{"formula": "RbInC2O6", "sg": "R-3, rhombohedral", "xc": "HSE06 hybrid DFT", "calculated electronic band gap [eV]": 5.31}
{"formula": "W4PdSi5", "sg": "P4/mmm, tetragonal", "xc": "r2SCAN meta-GGA", "calculated electronic band gap [eV]": 0.00}